DFT results

[r²SCAN] LaNi2SnAs (space group P4/nmm): unscreened Drude plasma energy = 3.82 eV, minimum Drude plasma frequency over polarization directions = 2.67 eV, lowest-energy plasmon = 14.55 eV, negative of the ratio of the real to the imaginary part of the permittivity at 633 nm = 0.07, solar absorptance αs (opaque) = 45 %, daylight transmittance of a 10 nm film = 33 %
[r²SCAN] Rb2AlF5 (space group P4/mmm): VB1–VB2 splitting = 0.21 eV
[r²SCAN] ScHf3Mo8 (space group R3m): minimum Mo–Mo interatomic distance = 2.67 angstrom, dNN(Hf–Mo) = 3.12 angstrom, dNN(Sc–Mo) = 3.13 angstrom
[r²SCAN] Mg2Au4InSn (space group R-3m): formation enthalpy = -0.34 eV atom⁻¹
[r2SCAN+rVV10 shifted to the HSE06 gap] K3NpTi2Te6 (space group C2/m): refractive index extrapolated to infinite wavelength = 2.90, clamped-ion dielectric permittivity ε(∞) = 8.43, RI at 589 nm = 2.16, Δn (long-wavelength limit) = 0.902, optical anisotropy Δn (589 nm) = 0.763, optical absorption edge at 1 μm⁻¹ (direct transitions only) = 1.33 eV
[r²SCAN] Fe2Al (space group I41/amd): unscreened Drude plasma energy = 4.55 eV, minimum Drude plasma frequency over polarization directions = 3.61 eV, lowest-energy plasmon = 18.56 eV, negative of the ratio of the real to the imaginary part of the permittivity at 633 nm = 0.37, solar absorptance αs (opaque) = 37 %, daylight transmittance of a 10 nm film = 28 %
[r²SCAN] NbWMoCr (space group F-43m): Nb 4d projected DOS at the Fermi level (states/eV per Nb atom) = 0.24, W 5d projected DOS at the Fermi level (states/eV per W atom) = 0.31, Mo 4d projected DOS at the Fermi level (states/eV per Mo atom) = 0.48, Cr 3d projected DOS at the Fermi level (states/eV per Cr atom) = 0.92
[r2SCAN+rVV10] C14H16NiO2P2Se4 (space group P-1): principal EFG component Vzz at the O site = 14.8 ×10²¹ V/m², asymmetry parameter of the electric field gradient at O = 0.65, O NQCC (absolute value) = 9.13 MHz, highest ν_NQR(O) = 2.56 MHz